DFT results

At the GGA-PBEsol level, VTi4C2N3 (R3m, no. 160) shows a density of states within about 0.2 eV of the Fermi level of 0.393 states/eV per atom. According to GGA-PBEsol, PbAs2O6 (P-31m, no. 162) (external pressure of 10 GPa) has a lattice constant a of 4.841 Å, a lattice constant c of 5.243 Å, a density of 7.069 g/cm³, a mean distance to the nearest neighbour of 1.897 Å, a shortest distance from O to its first shell of neighbours of 1.827 Å and a longest distance from O to its first shell of neighbours of 1.827 Å. Measurements on PbAs2O6 (P-31m) at ambient pressure find a density of 6.42 g/cm³ (288 K). Measurements on PbAs2O6 (PbSb2O6 type, P-31m) at ambient pressure find a = 4.87, c = 5.49 Å. At the GGA-PBEsol level, Ag2ZnSnS4 (silver zinc tin sulfide) (I-42m, no. 121) (+0.75% equibiaxial strain in (110)) (remark: doubtful: the gap is so narrow that the bands may be crossed or inverted) shows a computed band gap of 0.12 eV. According to HSE06@PBE, In6AlGaS8 (Amm2) (+2.4% biaxial strain in the (010) plane) has a computed smallest direct gap of 1.447 eV.